At the PET-OMat-S (machine-learned potential) level, YRu2GeSi in #107 shows a mean atomic volume of 17.3 Å^3/atom.
At the LDA level, TiNbSi4 in F222 shows a mean atomic volume of 13.8 Å^3/atom.
According to SOGGA, TiHfGa6 in #123 (fixed ScHfGa6 cell) (remark: doubtful) has an average DOS within approximately ±0.2 eV of the Fermi level of 0.548 states/eV per atom.
According to PET-MAD-S 1.6 (machine-learned potential), BaLa3Al8 in #156 has an elastic stiffness coefficient c44 of 37.43 GPa, a Voigt-Reuss-Hill Poisson ratio ν_VRH of 0.242, a vL (polycrystal) of 4.457 km/s, a transverse sound velocity vt of the polycrystalline aggregate of 2.602 km/s and a Debye characteristic temperature from elastic data of 301.4 K.
At the OFR2 level, IrRh3 in #47 shows a calculated Eg of 0.00 eV.
At the HSE06+D3(BJ) level, InSbSSe2 in #156 (+1.5% shear, axes [11-20] and [1-100]) (remark: without LO-TO splitting) shows a highest phonon wavenumber at q = 0 (without LO–TO splitting) of 246 cm^-1.
According to r2SCAN, D03 Fe3Ga in #225 has an average DOS within approximately ±0.2 eV of the Fermi level of 0.943 states/eV per atom, a Fermi velocity averaged over the Fermi surface of 2.912 10⁵ m/s, a spin polarization near EF of -65.29 % and a maximum site-projected spin moment of 2.724 μ_B. As measured, it has an ordered moment of 1.5 μB (for Fe, 298 K, site A).
At the MACE-MPA-0 (machine-learned potential) level, Zr4GeSi in #97 (ε_biax = -3% in the (100) plane) shows a min. optical phonon freq. at Γ (imag. as negative) of 110.2 cm^-1.
At the HSE06 level, rock-salt CdS in #225 (+1% axial strain along [110] at fixed cross-section) shows a calculated direct band gap of 2.623 eV. In experiments on unstrained CdS (P63mc), the band gap is 2.41 eV.
At the HSE06 level, Pb2Sn2SeTe3 in #160 (ε_biax = +1% in the (0001) plane) (remark: doubtful: the cells may differ in a second way, such as a distortion that only some of them made, so their differences needn't come from the stated change; without LO-TO splitting) shows a highest phonon wavenumber at q = 0 (without LO–TO splitting) of 138 cm^-1.
According to LDA, AgGaSiSe4 in I-4 has a mean atomic volume of 22.9 Å^3/atom.
According to HSE06, Au3Ag in Pmm2 has a mean atomic volume of 17.6 Å^3/atom.
According to rVV10, In3TeS2 in C2/m (remark: doubtful: the gap is so narrow that the bands may be inverted) has an average electron effective mass of 0.06 m_e.
According to PBEsol, ScZr2ZnN in #123 has a mean atomic volume of 16.8 Å^3/atom.
According to PET-MAD-S 1.6 (machine-learned potential), SrAgSi3 in #107 (ε_biax = +2.4% in the (110) plane) has a min. optical phonon freq. at Γ (imag. as negative) of 80.17 cm^-1.
According to PBEsol, ScMo5 in #123 has an average DOS within approximately ±0.2 eV of the Fermi level of 0.745 states/eV per atom, a GH of 92.57 GPa, an E_VRH of 240.8 GPa, an elastic stiffness coefficient c11 of 377.7 GPa, an elastic stiffness coefficient c12 of 141.4 GPa and an elastic stiffness coefficient c13 of 121.0 GPa.
According to HSE06, Cu3Au-type MnNi3 (remark: without LO-TO splitting) has a highest phonon wavenumber at q = 0 (without LO–TO splitting) of 290 cm^-1.
According to HISS, BaCuGaSi2 in I-4m2 has a mean atomic volume of 19.7 Å^3/atom.
At the optB88-vdW level, ScPt5P in #123 shows an E_f of -0.83 eV/atom.
At the PET-MAD-S 1.6 (machine-learned potential) level, BaZnIn3 in #119 (remark: without LO-TO splitting) shows a highest phonon wavenumber at q = 0 (without LO–TO splitting) of 155 cm^-1.
According to SevenNet-0 (machine-learned potential), MgYScAu2 in #119 has a min. optical phonon freq. at Γ (imag. as negative) of 20.87 cm^-1.
At the PBEsol level, RhCu4Al3 in #156 (remark: without LO-TO splitting) shows a highest phonon wavenumber at q = 0 (without LO–TO splitting) of 373 cm^-1.
According to r2SCAN, BaPb2F6 in #71 (remark: without LO-TO splitting) has a highest phonon wavenumber at q = 0 (without LO–TO splitting) of 315 cm^-1.
At the EAM (force field) level, Ni3Ag in #25 shows a maximum zone-centre phonon frequency ω_max of the modelled cell of 277.2 cm^-1.
According to PBEsol, AgMg2AlS4 in #121 has an elastic stiffness coefficient c13 of 56.55 GPa, an elastic stiffness coefficient c33 of 76.38 GPa, an elastic stiffness coefficient c44 of 26.81 GPa, a Voigt-Reuss-Hill Poisson ratio ν_VRH of 0.363, a vL (polycrystal) of 5.498 km/s and a transverse sound velocity vt of the polycrystalline aggregate of 2.550 km/s.
According to r2SCAN, Hg3ZnSe4 in #160 ((11-20) plane strained biaxially by +2%, remaining dimensions unchanged) (remark: without LO-TO splitting) has a highest phonon wavenumber at q = 0 (without LO–TO splitting) of 202 cm^-1.
At the HSE06 level, HfZr2Rh6Ga3 in Immm (at 2.5 GPa) shows a mean atomic volume of 15.2 Å^3/atom.
According to PBEsol, Rb2AsCl5 in #107 (fixed Rb2AsBr5 cell) has a mean clamped-ion dielectric constant of 2.688, an orientationally averaged refractive index in the long-wavelength limit of 1.640 and a birefringence (ne − no) of -0.145.
At the vdW-DF-cx level, PbLaKSeTe2 in #63 (remark: doubtful: it includes the strain energy of another functional's geometry) shows an E_f of -1.03 eV/atom.
At the r2SCAN level, Ti3Sn in #59 (fixed Ti3Al cell) shows a total EPC strength λ of 0.761 and an electron mean free path at 300 K of 1.805 nm.
According to r2SCAN, V5Ni in #10 ((001) plane strained biaxially by +1.5%, remaining dimensions unchanged) (remark: without LO-TO splitting) has a highest phonon wavenumber at q = 0 (without LO–TO splitting) of 292 cm^-1.
At the PBEsol level, AlGa3O4 in #1 shows a mean clamped-ion dielectric constant of 4.333 and an orientationally averaged refractive index in the long-wavelength limit of 2.082.